Simulation summary

HSE run on Mo2Ru [Fd-3m] finished: theoretical E_gap = 0.00 eV
LDA run on Mg2EuAs2 [P-3m1], -0.5% biaxial strain in the (0001) plane finished: theoretical E_gap = 0.00 eV
r²SCAN run on Ba2RuZnO6 [Fm-3m], -1% uniaxial strain along [111] (remark: not the ground state) finished: theoretical E_gap = 0.00 eV
HSEsol run on Hf2AuAg3 [P4mm] finished: theoretical E_gap = 0.00 eV
r²SCANh run on ScIn2AlN4 [Amm2], at 10 GPa finished: theoretical E_gap = 2.54 eV
AM05 run on CuPdIn [C2/m] finished: theoretical E_gap = 0.00 eV
HSE12s run on ordered Ge1.5Si1.5C [Pmm2], at 6 GPa (remark: doubtful) finished: theoretical E_gap = 0.27 eV
GW (G0W0 from r²SCAN) run on Ba2Sb2S5 [P21/c] finished: theoretical E_gap = 2.28 eV
vdW-DF-cx run on RbGeH3 [R3m], on the lattice of CsGeH3 finished: theoretical E_gap = 1.86 eV
TASK run on ordered Ge0.125Si0.875 [Pmm2] finished: theoretical E_gap = 0.96 eV
GGA-PBEsol run on Cs2MgH4 [I4/mmm], -1.6% uniaxial strain along [100] finished: theoretical E_gap = 2.86 eV
HISS run on Hg3ZnS4 [Amm2], at 2 GPa finished: theoretical E_gap = 1.40 eV
rSCAN run on ScAl2N3 [P-6m2], +0.75% uniaxial strain along [1-100] finished: theoretical E_gap = 2.84 eV
HSE run on RaInO6I [P312] finished: theoretical E_gap = 3.92 eV
BLYP run on LiNbO3-type ZnSnO3 [R3c] finished: theoretical E_gap = 0.92 eV [experimental value: band gap 3.4 eV]
optB86b-vdW run on Y2S2Se [Immm] finished: theoretical E_gap = 1.84 eV
optB88-vdW+U run on MgHg2Se2Te [Imm2] finished: theoretical E_gap = 0.00 eV
PBE0 run on LaCoH6 [R-3m], -1.5% biaxial strain in the (0001) plane, other dimensions held finished: theoretical E_gap = 3.81 eV
PBEsol+D3(BJ)+SOC run on CaLi2AlS4 [I-42m] finished: theoretical E_gap = 0.00 eV
HSE run on YPt [Pm-3m] finished: theoretical E_gap = 0.00 eV
rVV10 run on Ca2Al2S2Se3 [P-3m1] finished: theoretical E_gap = 0.91 eV
HSE12 run on Ti2AlSi [P4/mmm] finished: theoretical E_gap = 0.00 eV
HSE run on AgNi2AlO4 [I-42m], -1.2% biaxial strain in the (110) plane finished: theoretical E_gap = 2.12 eV
r²SCAN+rVV10 run on zinc-blende BP [F-43m], -1.6% uniaxial strain along [001] finished: theoretical E_gap = 1.08 eV [experimental value: unstrained BP (F-43m): band gap 2.0 eV (298 K)]